Calculated properties

r2SCAN on HSE06 geometries predicts that C on Al's site next to a vacancy of Al in alpha-Al2O3 in R-3c (charge +3, spin 5/2, about C1 symmetry, nucleus: Al with 6 O at 1.91 to 1.93 Å, part of the defect, 3.69 Å from the atom with the most spin) (remark: the isotropic part lacks core polarization) has an a_iso(²⁷Al) of -0.50 MHz and a ²⁷Al dipolar hyperfine coupling b (A∥ = a_iso + 2b) of 0.18 MHz.